Task: estimate the DFT (LDA) result for CeAsSb (P4/nmm) (remark: doubtful).
Answer: density of electronic states g(E) within roughly 0.2 eV on either side of the Fermi level 0.886 states/eV per atom

Q: What does v2-sregTM give for Zr2HfN (Cmc21) (-3% biaxial strain in the (010) plane)?
A: The density of electronic states g(E) within roughly 0.2 eV on either side of the Fermi level is 0.677 states/eV per atom.

Q: What does hybrid DFT (HSE06) give for Ga5Ti3 (Pmmm)?
A: The density of electronic states g(E) within roughly 0.2 eV on either side of the Fermi level is 0.321 states/eV per atom.

Task: estimate the BLYP result for TaFeLaBaO6 (Cm).
Answer: density of electronic states g(E) within roughly 0.2 eV on either side of the Fermi level 0.438 states/eV per atom, degree of spin polarisation around E_F -100 % and maximum local spin moment 3.392 μ_B

Task: estimate the DFT (LDA) result for FeHfBC (P4/nmm) (+3% biaxial strain in the (001) plane) (remark: not the ground state).
Answer: density of electronic states g(E) within roughly 0.2 eV on either side of the Fermi level 0.434 states/eV per atom, degree of spin polarisation around E_F -54.38 % and maximum local spin moment 1.238 μ_B

Q: What does hybrid DFT (HSE06) give for Ca6Eu (R-3)?
A: The density of electronic states g(E) within roughly 0.2 eV on either side of the Fermi level is 0.993 states/eV per atom, the degree of spin polarisation around E_F is 15.37 % and the maximum local spin moment is 7.332 μ_B.

Q: What does BLYP give for Ni2PdB (Cmcm) (+1% biaxial strain in the (001) plane, other dimensions held)?
A: The density of electronic states g(E) within roughly 0.2 eV on either side of the Fermi level is 0.621 states/eV per atom.

Task: estimate the HISS result for PuSi (Pnma).
Answer: density of electronic states g(E) within roughly 0.2 eV on either side of the Fermi level 0.354 states/eV per atom, degree of spin polarisation around E_F -16.87 % and maximum local spin moment 5.026 μ_B

Task: estimate the HSE12 result for InCo2Mn (Fm-3m).
Answer: density of electronic states g(E) within roughly 0.2 eV on either side of the Fermi level 0.224 states/eV per atom, degree of spin polarisation around E_F -2.23 % and maximum local spin moment 4.299 μ_B

Task: estimate the DFT (r2SCAN) result for ZnCo4Si3 (R3) (-2.4% biaxial strain in the (0001) plane, other dimensions held).
Answer: density of electronic states g(E) within roughly 0.2 eV on either side of the Fermi level 0.227 states/eV per atom, degree of spin polarisation around E_F -16.27 %, maximum local spin moment 0.653 μ_B and average in-plane stress (σ_xx + σ_yy)/2 (tensile > 0) -14.19 GPa

Task: estimate the BEEF-vdW result for Ni4HfMg (F-43m).
Answer: density of electronic states g(E) within roughly 0.2 eV on either side of the Fermi level 0.735 states/eV per atom, G_H 70.07 GPa, Hill-averaged Young's modulus 181.9 GPa, elastic modulus C11 221.2 GPa, elastic modulus C12 114.3 GPa and elastic modulus C44 83.99 GPa

Task: estimate the hybrid DFT (HSE06) result for Al2Sr6O (Fm-3m).
Answer: density of electronic states g(E) within roughly 0.2 eV on either side of the Fermi level 1.025 states/eV per atom, elastic modulus C11 21.27 GPa, elastic modulus C12 31.92 GPa and elastic modulus C44 23.30 GPa